{"formula": "orthorhombic perovskite barium titanate", "case": "cadmium at the titanium position, 25% Cd doping", "xc": "HISS", "remark": "doubtful", "net spin magnetic moment per cell [μ_B]": 2}
{"formula": "IrRb4O4(010)", "sg": "C2/m, monoclinic", "case": "9.7 Å thick", "xc": "HSE03", "remark": "doubtful: it includes the strain energy of another functional's geometry", "surface energy γ [J m-2]": 0.6}
{"formula": "BiCuSr(11-20)", "sg": "R3m, rhombohedral", "case": "9.1 Å thick", "xc": "r2SCAN+SOC", "computed band gap Eg [eV]": 0.2}
{"formula": "ZrTe", "sg": "P-6m2", "case": "Cl substituting for Te, 1 in 18", "xc": "hybrid DFT (HSE06)", "density of electronic states g(E) within roughly 0.4 eV on either side of the Fermi level [states/eV per atom]": 0.275}
{"formula": "Mn4ZnN3", "sg": "P63/mmc", "case": "O substituting for N (site 1 of 2), 16.7% O", "xc": "DFT (PBEsol)", "density of electronic states g(E) within roughly 0.4 eV on either side of the Fermi level [states/eV per atom]": 0.580, "spin polarization P close to the Fermi level [%]": -22.14, "net spin magnetic moment per cell [μ_B]": 17.89, "largest on-site spin moment [μ_B]": 2.576}
{"formula": "indium arsenide", "sg": "P4_2/mnm, tetragonal", "case": "neutral indium vacancy, indium-rich, 32 atoms/cell", "xc": "PET-OMAD-S (machine-learned potential)", "formation energy [eV]": 2.9}
{"formula": "Pt2YCa(110)", "sg": "P4/mmm, tetragonal", "case": "4.9 Å thick", "xc": "DFT (r2SCAN)", "surface energy γ [J m-2]": 1.0}
{"formula": "ordered Hf0.5Ti0.5Se2(110)", "sg": "Imma, orthorhombic", "case": "7.7 Å thick", "xc": "hybrid DFT (HSE06)", "E_vac − E_CBM [eV]": 5.1}
{"formula": "Rh11CdTa4", "sg": "Amm2, orthorhombic", "case": "closely spaced dopants", "xc": "DFT (r2SCAN)", "density of electronic states g(E) within roughly 0.4 eV on either side of the Fermi level [states/eV per atom]": 0.528}
{"formula": "Ni2SiO4", "sg": "Fd-3m", "case": "C substituting for O, 12.5% C", "xc": "DFT (r2SCAN)", "net spin magnetic moment per cell [μ_B]": 6, "largest on-site spin moment [μ_B]": 1.687}
{"formula": "TaNiO4", "sg": "I4_1md, tetragonal", "xc": "N12-SX", "magnetization M [μB per atom]": 0.2}
{"formula": "Mn3NbHf2", "sg": "P4/mmm, tetragonal", "xc": "revTPSS", "density of electronic states g(E) within roughly 0.4 eV on either side of the Fermi level [states/eV per atom]": 0.888, "spin polarization P close to the Fermi level [%]": -35.85, "largest on-site spin moment [μ_B]": 1.654}
{"formula": "Ca2RhGeSn(010)", "sg": "C2/m, monoclinic", "case": "8.8 Å thick", "xc": "r2SCAN+D3(BJ)", "remark": "doubtful: it includes the strain energy of another functional's geometry", "surface energy γ [J m-2]": 1.2}
{"formula": "L21 GaCo2Ta", "case": "niobium at the tantalum position, sublattice concentration 1/8", "xc": "PBEsol+DMFT", "largest screened d-shell local moment in the paramagnetic phase [μ_B]": 0.497, "highest instantaneous on-site magnetic moment of the d electrons [μ_B]": 1.693}
{"formula": "Cd4HgS2Se3", "sg": "Cm", "xc": "PET-OMAD-S (machine-learned potential)", "E_form [eV atom⁻¹]": -0.5}
{"formula": "sulphotsumoite (Bi3Te2S)", "case": "cadmium at the bismuth position (next to 6 Te), 4.17% Cd doping", "xc": "r2SCAN+D3(BJ)", "lattice parameter a [Å]": 4.312, "c-axis lattice parameter [Å]": 23.72, "mean distance between the dopant and its 6 nearest neighbours [Å]": 3.048, "per-atom volume change ΔV/V0 [%]": -0.995}